Crystal  Symmetry  Case  Method  Remark  Result
amorphous Si4O5N2  -  one Cl2 molecule  r²SCAN+rVV10  not checked against measurements; a learned potential made the glass; for the intact gas, which may also react with the glass  solution energy at the lowest site (from the free gas, negative if bound, median over 5 cells) -0.17 eV; solution energy at the lowest site with zero-point energy (from the free gas, negative if bound, median over 5 cells) -0.13 eV
pair of neutral V and Pb atoms in vacuum  -  lowest electronic state obtained, classical binary collision, repulsive part of the potential only, energy in the centre-of-mass frame  scalar-relativistic CCSD(T)  not checked against measurements; less sure, as one determinant describes the pair poorly  momentum-transfer cross section (at 100 eV) 4.93 Å²; momentum-transfer cross section (at 300 eV) 3.03 Å²; momentum-transfer cross section (at 1000 eV) 1.64 Å²; momentum-transfer cross section (at 3000 eV) 0.883 Å²
β-Si3N4  P6_3/m  Si-site Mn, total spin moment of 3 μB in the 0 charge state and 4 μB in the -1 charge state  HSE06  such barriers missed their lab check, and real ones can be far lower  Marcus capture barrier (hole capture at charge -1) 0.14 eV
amorphous In-Ga oxide (In:Ga = 2:1)  -  O atom (bonded to 3 In and 1 Ga at 1.88 to 2.35 Å) (the lower in coupling of 2 such), defect-free, quenched sample 2  HSE06 on r²SCAN geometries  such values missed their lab check; a learned potential made the glass  quadrupole coupling C_Q of ¹⁷O -1.74 MHz
gaseous AlH2I  -  name: dihydridoiodoaluminium  binary-encounter-Bethe (BEB) theory on Hartree-Fock orbitals with an ωB97M-V threshold  not checked against measurements  total electron-impact ionization cross section at 10 eV 0.0422 Å²; total electron-impact ionization cross section at 12 eV 0.800 Å²; total electron-impact ionization cross section at 15 eV 2.60 Å²; total electron-impact ionization cross section at 20 eV 5.18 Å²; total electron-impact ionization cross section at 30 eV 7.92 Å²; total electron-impact ionization cross section at 50 eV 9.29 Å²
amorphous phase of In-Ga-Zn-O with 4:1:1 cation stoichiometry  -  In atom (bonded to 6 O; 3.21 Å from the defect) at an O vacancy holding two H (charge +2; as one H on metal and a hydroxyl; the missing O was bonded to 4 In; nearest metals In at 2.1 Å, In at 2.2 Å, In at 2.3 Å, In at 2.7 Å and In at 3.6 Å)  LAK on r²SCAN geometries  such values missed their lab check, which had only other elements; a learned potential made the glass; includes a lasting rearrangement of the glass; the sign means little, as η is near 1  quadrupole coupling C_Q of ¹¹⁵In 160 MHz
lone cobalt atom on a free-standing one-layer 1H-WS2 membrane with one vacant S column (two S atoms missing)  -  -  r²SCAN+rVV10  not checked against measurements  barrier to pass through the sheet from where it lands 2.53 eV
A-type La2O3  -  O-site N, charge 0, spin 1/2, on the O site with 6 La at a mean 2.73 Å, about D3d symmetry, nucleus: O with 4 La at 2.37 to 2.43 Å, 3.14 Å from the atom with the most spin, mean of 6 alike  HSE06  -  principal ¹⁷O hyperfine value (smallest in size) 0.40 MHz; principal ¹⁷O hyperfine value (middle in size) 0.51 MHz; principal ¹⁷O hyperfine value (largest in size) -3.17 MHz; core-polarization part of the isotropic ¹⁷O hyperfine coupling 0.71 MHz
SiH3(NiPr2) on fluorinated monoclinic ZrO2(-111) with 18.0 F/nm²  -  undissociated, 0.75 molecules/nm²  ωB97M-V//r²SCAN+rVV10  not checked against measurements; the surface is metastable, as it has a lower form; a bond of the surface opens  adsorption energy (negative if bound) -0.89 eV
diamond cubic Si  -  Ge at an interstitial site, +1 charge state, S = 1/2, near-C3v symmetry  r²SCAN on HSE06 geometries  this charge is never the stable one; probably depends on the cell's size  net spin on all the Ge atoms 0.17 electrons; net spin on all the Si atoms 0.83 electrons
the reaction SiI* + H* → HI* + Si* on Ni/Si-terminated NiSi(010) (axes b < a < c)  -  -  RPBE//rev-vdW-DF2  not checked against measurements  reaction energy (each species adsorbed separately) 1.60 eV
Mo substituting for Ru at the Σ3 (112)[1-10] symmetric tilt grain boundary in CsCl-type RuAl  -  1.15 solute atoms per nm²  PBEsol  not checked against measurements  segregation energy from the same sort of site in bulk RuAl (negative if bound) (most stable site) -0.69 eV